Simulation summary

With PBEsol, we obtain for a neutral Al-site vacancy (next to 8 Cu and 4 Ni) in NiCu5Al2 (space group P4/mmm) (32-atom supercell) a density of states within about 0.4 eV of the Fermi level of 0.390 states/eV per atom.
Calculations on substitutional Pb in hcp elemental silver (space group P63/mmc) (1 in every 36 substituted) with r²SCAN yield a density of states within about 0.4 eV of the Fermi level of 0.250 states/eV per atom.
With optB88-vdW, we obtain for Mg5LaY2 (space group I4/mmm) a density of states within about 0.4 eV of the Fermi level of 0.738 states/eV per atom.
With PBEsol, we obtain for an Au atom occupying a Sn lattice site in Co2Si-type Pd2Sn (1 in every 8 substituted) a density of states within about 0.4 eV of the Fermi level of 0.330 states/eV per atom.